Formula  Space group  System  Functional  Remark  Result
LaAlN$_{2}$  P3$_{1}$21  -  HSE06, of the electrons alone, at long wavelengths  -  linear birefringence 0.059; refr. index 2.409
Hf$_{4}$InGaC$_{2}$  Pmma  -  r2SCAN meta-GGA  -  total magnetic moment per atom 0.0 μB per atom
scandium niobate (ScNbO$_{4}$)  I4$_{1}$md  -  G0W0 with the Bethe-Salpeter equation (from r2SCAN)  -  lowest zero-momentum exciton energy E$_{X}$ (G0W0/BSE) 3.90 eV; calculated exciton binding energy included in the optical gap 0.65 eV
Ca3YTe4  Cmmm  -  r2SCAN+rVV10  -  modulus of elasticity in shear 30 GPa; Young's modulus (Y) 74 GPa
Hf$_{2}$TiSnB$_{4}$  R$\bar{3}$m  -  DFT (PBEsol)  -  heat of formation -0.9 eV atom⁻¹
alpha-SnSe  Pnma  temperature: 300  derived from AMSET without the carriers' screening of phonons (r2SCAN's bands fitted to HSE06's, with spin-orbit coupling), and from the phonons' Boltzmann equation (r2SCAN+rVV10)  -  peak n-type ZT at 600 K with the lattice thermal conductivity scaled from 300 K 0.58
PrRe$_{2}$SiC  Cmcm  -  r2SCAN meta-GGA  4f moments left out  total magnetic moment per atom 0.0 μB per atom
I-copper tungsten selenide  -  -  r2SCAN+rVV10  -  incompressibility 29 GPa